Computed values

When the gas-phase protolysis Ni(dmap)2 + N2H4 → Ni(NH2NH)(dmap) + Hdmap (Hdmap: 1-dimethylamino-2-propanol, dmap: 1-dimethylamino-2-propoxide) is calculated with ωB97M-V//ωB97X-D3(BJ) (remark: spin-contaminated), the transmission coefficient κ (Eckart tunneling, highest TS, 100 °C) is 1, the transmission coefficient κ (Eckart tunneling, highest TS, 200 °C) is 1, the transmission coefficient κ (Eckart tunneling, highest TS, 300 °C) is 1 and the transmission coefficient κ (Eckart tunneling, highest TS, 400 °C) is 1.
When the gas-phase dissociation SbCl2(NEtMe)⁻ → SbCl(NEtMe) + Cl⁻ is calculated with ωB97M-V//ωB97X-D3(BJ) (remark: not checked against measurements), the dissociation energy (T = 0 K) is 1.39 eV.
We ran r²SCAN on a nearest-neighbor $\mathrm{O_{i}}$–$\mathrm{In_{Si}}$ pair in c-Si (net spin 0 μB at charge +1 and 1 μB at charge 0) (remark: one charge would lose its carrier to a band) and found that its mass-weighted atomic displacement between the relaxed +1 and 0 charge states is 2.61 amu^½ Å and its maximum atomic displacement between charge states +1 and 0 is 0.21 Å.
We ran HSE06 ΔSCF on r2SCAN geometries on F on S's site next to Nb on Mo's site in 2H-MoS2 [P63/mmc] (2H polytype, at the measured lattice, charge 0, atom: S with 2 Mo at 2.41 to 2.42 Å and 1 Nb at 2.43 Å, 2.4 Å from the defect) (remark: such values missed their lab check, which had only other elements) and found that its S 2p binding energy shift with respect to the pristine bulk is -0.24 eV.
When an O atom (of a hydroxyl; neighbours Ga at 1.94 Å (which has 5 O), Ga at 2.01 Å (5 O); H at 0.983 Å; 0.98 Å from the defect) at interstitial H (charge +1; as a hydroxyl; nearest metals Ga at 2.4 Å, Ga at 2.5 Å, Zn at 2.8 Å, Zn at 2.9 Å and Zn at 3.3 Å) in amorphous Ga-Zn-O with Ga:Zn = 2:1 is calculated with LAK with a full core hole on r2SCAN geometries (remark: such values missed their lab check; a learned potential made the glass; includes a lasting rearrangement of the glass), the O K-edge absorption onset shift relative to the same atom without the defect is 2.11 eV and the O K-edge XANES centroid shift (same atom, with defect minus without) is 0.93 eV.
We ran PBE0-D3(BJ)//ωB97X-D3(BJ) on the gas-phase dissociative electron attachment e⁻ + Pt(CO)2(NCMe) → Pt(CO)2⁻ + MeCN (NCMe: acetonitrile) (remark: not checked against measurements) and found that its thermodynamic threshold energy at 0 K is -0.52 eV.
We ran r2SCAN + T-matrix and Boltzmann transport on $\mathrm{Fe_{i}}$ in wurtzite ZnO [No. 186] (charge +3, 5 unpaired electrons, no free-carrier scattering, 1e20 defects/cm³, averaged over directions) (remark: this method missed its lab check on dopants that give free carriers; the defect's scattering is probably a little low; leaves out scattering by the defect's spin or reorientation) and found that its lattice thermal conductivity κ$_L$ at 300 K with the defect modeled as a massless force-constant perturbation is 20.1 W/mK.
We ran r2SCAN+rVV10 on the polar Pca2₁ phase of ZrO$_2$ with 6.25 cat.% Ca and 6.25 cat.% W (stress-free, one quasi-random Zr28Ca2W2O64 cell, uniform polarization reversal with oxygen crossing the cation planes, through Pbcm) and found that its anion switching displacement relative to the cations (mean) is 0.709 Å and its effective charge of an anion over its travel is -2.01 e.
We ran r2SCAN+rVV10 on the etch step *Al + *NH2 + HBr(g) → *Al-Br + NH3(g) (HBr turning NH2 into NH3; once the site has reacted with 2 HBr) on pristine AlN(10$\bar{1}$0) (0.93 nm² cell) (remark: not checked against measurements; other bonds change too) and found that its overall reaction energy at the best site identified (reactants and products both separated) is 0.66 eV.
We ran PBEsol on HSE06 geometries on $\mathrm{Ag_{Si}}$ in 4H-SiC (4H polytype, charge -1, spin 1, on the hexagonal site of Si, about C3v symmetry, nucleus: Si with 4 C at 1.83 to 1.89 Å, 1.83 Å from the atom with the most spin, mean of 3 alike) and found that its net spin within the atom's Voronoi cell is 0.005 electrons.
We ran LAK on r2SCAN geometries on an O atom (bonded to 2 Ga and 1 Zn; 3.08 Å from the defect) at an O vacancy (charge +2; the missing O was bonded to 1 In and 2 Ga; nearest metals Ga at 2.6 Å, In at 2.6 Å, Ga at 2.8 Å, Ga at 3.0 Å and Ga at 3.2 Å) in non-crystalline In–Ga–Zn oxide with [In]:[Ga]:[Zn] = 1:4:1 (remark: such values missed their lab check; a learned potential made the glass) and found that its ¹⁷O C_Q is 4.40 MHz.
We ran r2SCAN+rVV10 in VASP on WCl5 adsorbed on hydroxylated bixbyite In2O3(111), with 3.4 bridging OH per nm² (coverage 0.56 per nm², intact) (remark: not checked against measurements; the gap nearly closes, so it's sensitive to the cell and method; a bond of the surface opens) and found that its electronic adsorption energy ΔE$_{ads}$, exothermic negative is -3.72 eV.